Simulation summary

crystal  symmetry  system  functional  V/N [Å3/atom]
triclinic C10H8Br2F2N2Pt  P-1  at 0.5 GPa  r2SCAN+D3(BJ)  11.7
trigonal strontium lead tin oxide (Sr3PbSn2O9)  P-3m1  at 16 GPa  CHGNet 0.3.0 (machine-learned potential)  13.3
rhombohedral potassium indium chloride (KInCl3)  R-3  -  DFT (r2SCAN)  31.2
Nb7Ni  R-3m  -0.5% uniaxial strain along [11-20]  DFT (r2SCAN)  17.1
InGa7Se7S  P3m1  at 3 GPa  r2SCAN+D3(BJ)  22.9
monoclinic Sn2SiSe3S  Cm  Cm order with 56% unlike pairs  hybrid DFT (HSE06)  31.1
trigonal intermetallic Ru5RhPt2  P3m1  +2.25% uniaxial strain along [11-20]  DFT (r2SCAN)  14.2
cubic potassium tantalum bromide (K2TaBr6)  Fm-3m  -1.5% biaxial strain in the (001) plane  DFT (r2SCAN)  31.5